Simulation summary

crystal & case & theory & remark & result \\
\hline
anatase TiO2 with 1 La for Ti and 1 Cl for O in 8 formula units & lowest arrangement found, stress-free & DFT-LDA & the same calculation in r2SCAN+rVV10 missed its lab check; the anatase cell is partly reconstructed; these methods wrongly put other TiO2 phases below rutile & ΔE vs. rutile 70.3 meV per formula unit \\
the aqueous half-reaction [NiCl3(H2O)3] + e⁻ ⇌ [NiCl3(H2O)3]⁻ & - & r2SCAN-D4/SMD//B3LYP-D4 with no outer waters and a literature proton hydration energy & the same calculation in ωB97M-V/SMD missed its lab check; the method's mean absolute error on like measurements is 0.26 V; spin-contaminated & E⁰ vs. standard hydrogen electrode 1.40 V \\
one Cl atom replacing one O atom in amorphous In-Ga-Zn oxide (In:Ga:Zn atomic ratio 2:1:1) & O site with d(O–Zn) = 1.94 Å and d(O–In) = 2.12, 2.14, 2.19 Å in the defect-free cell & r²SCAN & a learned potential made the glass; not checked against measurements; one site in one model; includes a lasting rearrangement of the glass & reaction energy E$_{r}$ for occupying the vacant O site from ½Cl$_{2}$ (charge state going from 0 to +1, electron chemical potential at the CBM, negative if downhill) -2.22 eV; reaction energy E$_{r}$ for occupying the vacant O site from ½Cl$_{2}$ (charge state going from +2 to +1, electron chemical potential at the CBM, negative if downhill) -2.10 eV \\
TiO$_{2}$ (anatase, 8 f.u. cell, 6 Sn in place of Ti) & one SQS supercell relaxed to zero stress, C2/m symmetry & r2SCAN+rVV10 & not checked against measurements & shortest crystallographic axis length 3.919 angstrom; second-largest lattice parameter 3.935 angstrom; length of the longest cell axis 10.133 angstrom; V per formula unit 39.07 Å3; largest deviation of an atom from its ideal position 0.14 angstrom \\
amorphous InGaZnO_x (In/Ga/Zn molar ratio 5/1/3) & In atom (neighbours O at 2.11, 2.11, 2.12, 2.14 and 2.15 Å; nearest metal Ga at 3.05 Å; 4.4 Å from the defect) at an O vacancy (charge +1; the missing O was bonded to 3 In and 1 Zn; nearest metals Zn at 1.8 Å, In at 2.1 Å, In at 2.2 Å, In at 2.8 Å and Zn at 3.0 Å) & r²SCAN & not checked against measurements; a learned potential made the glass; it may ionize in a larger cell; this method's Ga and In couplings were 30 to 70% too small in two measured radicals; the isotropic part lacks core polarization; this form is never the stable one in HSE06 & ¹¹⁵In isotropic hyperfine coupling constant 225 MHz; smallest-magnitude principal value of the ¹¹⁵In hyperfine tensor 220 MHz; ¹¹⁵In hyperfine coupling tensor principal component (intermediate in magnitude) 221 MHz; strongest principal hyperfine coupling to the indium-115 nucleus 233 MHz \\
Mo(110)-(2×1)-O (θ = 1/2, 3-fold hollow sites) & Cl atom (in Cl4Si2; bonded to Si; one of 4 alike) of reacted Si2Cl6 (split into Cl4Si2 (on O) and 2 × Cl (on Mo)), adsorbed at a surface density of 0.89 × 10¹⁴ per cm² & PBEsol ΔSCF on r2SCAN+rVV10 geometries & its lab check passed, but had no case like this; other products may be lower & Cl 2p3/2 binding energy (referenced to the Fermi level, calibrated to one measured line) 199.98 eV \\
gas-phase reaction SiI3OCH(CH2N(CH3)2)(CH3) → CH3N(CH3)CH2CHCH2 + SiI3OH & - & rev-vdW-DF2//PBE0-D3(BJ) & not checked against measurements & ΔH$_{r}$(T = 298 K) 74.1 kJ mol⁻¹ \\
gas-phase dissociation GeMeF3 → GeMeF2 + F & - & ωB97M-V//ωB97X-D3(BJ) & not checked against measurements & BDE at 0 K 5.48 eV \\